Calculated properties

We ran PBEsol+DMFT on HfFe5 (No. 216) (under biaxial strain of +1% in the (001) plane) and found that its calculated band gap is 0.0 eV. When Au2CdGeS4 (No. 31) (under biaxial strain of -0.8% in the (100) plane) is calculated with HSE06, the calculated band gap is 2.0 eV.